First-principles data

compound	symmetry	system	method	remark	ΔE<sub>f</sub> [eV atom⁻¹]
Mo2S2SeTe	Pm	sheet, 1 layer	r2SCAN	doubtful: it includes the strain energy of another functional's geometry	-0.73
Sr<sub>3</sub>Ta<sub>2</sub>O<sub>8</sub>	R-3m	-	LDA	-	-3.27
Cs<sub>4</sub>HF<sub>2</sub>Br	Pmmm	-	PET-MAD-S 1.6 (machine-learned potential)	-	-1.95
AgZnGaSe<sub>3</sub>	Cm	-	r2SCAN	-	-0.62
K2NaH3Cl6	C2/m	-	LDA	doubtful: it includes the strain energy of another functional's geometry	-1.38
K4Cd2PbSn	Amm2	-	PBEsol+D3	doubtful: it includes the strain energy of another functional's geometry	-0.18
AlGa<sub>2</sub>N<sub>3</sub>	Cmc2<sub>1</sub>	-	PBEsol	-	-0.92
CoCu<sub>2</sub>Al<sub>4</sub>	R-3m	-	r2SCAN	-	-0.13
Pd20Te7	R-3	-	r2SCAN+D3(BJ)-ATM	-	-0.31
Bi<sub>2</sub>MoO<sub>6</sub>	Aea2	-	SCAN	doubtful: it includes the strain energy of another functional's geometry	-1.74
α-CuGaO<sub>2</sub>	-	-	HSE06	-	-1.43
HfPd<sub>4</sub>Zn<sub>5</sub>	P4/mmm	-	PET-MAD-S 1.6 (machine-learned potential)	-	-0.51